DFT results

| crystal | space group | theory | result |
|---|---|---|---|
| MgV2H6 | R-3m | PBE | D<sub>calc</sub> 3.64 g/cm3; formation energy with respect to competing phases 1 meV atom⁻¹; E<sub>coh</sub> per atom 3.07 eV atom⁻¹; total density of states (TDOS) at E<sub>F</sub> 0.10 per eV per atom |
| TlSbB<sub>2</sub>O<sub>6</sub> | Ama2 | r2SCAN | E<sub>form</sub> -1.96 eV atom⁻¹ |
| CaBe<sub>2</sub>B<sub>2</sub>N<sub>4</sub> | P4/m | PBE | D<sub>calc</sub> 3.30 g/cm3; E<sub>coh</sub> per atom 5.68 eV atom⁻¹ |
| Cr<sub>5</sub>F<sub>11</sub> | Amm2 | r2SCAN+U | E<sub>form</sub> -2.73 eV atom⁻¹ |
| SmGaGe | I41md | the free ion's multiplets | effective magnetic moment of the free f ion at 300 K 1.6 μB |
| Li<sub>2</sub>NiCoO<sub>4</sub> | P2/m | r2SCAN+U | volume 8.2 A^3/atom |
| CuVF6 | P-1 | r2SCAN+U | volume 12.3 A^3/atom |
| CsFe<sub>2</sub>F<sub>7</sub> | Cmmm | r2SCAN+U | D<sub>calc</sub> 4.04 g/cm3; formation energy with respect to competing phases 1 meV atom⁻¹ |